Calculated properties

alpha-Al2O3 (R-3c), vacancy of Al next to interstitial H, charge 0, spin 1, about C1 symmetry, nucleus: Al with 6 O at 1.82 to 1.99 Å, 4.91 Å from the atom with the most spin by r²SCAN on HSE06 geometries (remark: the ground state is unsure; the isotropic part lacks core polarization) => isotropic component of the aluminum-27 hyperfine interaction -9.71 MHz, b(²⁷Al) = (A∥ − A_iso)/2 0.50 MHz
wurtzite aluminum nitride (P63mc), H–N defect pair (H_i–N_i), charge +1, spin 1/2, about C1 symmetry, nucleus: Al with 4 N at 1.83 to 1.90 Å, 2.66 Å from the atom with the most spin by DD-PBE0 on HSE06 geometries (remark: the isotropic part lacks core polarization) => isotropic component of the aluminum-27 hyperfine interaction 40.2 MHz, b(²⁷Al) = (A∥ − A_iso)/2 5.77 MHz